First-principles data

| crystal | space group | method | Reuss bulk modulus at 300 K by r2SCAN [GPa] |
|---|---|---|---|
| orthorhombic Co3Mo4Si5 | Amm2 | r²SCAN, Reuss's bound at 300 K | 254.0 |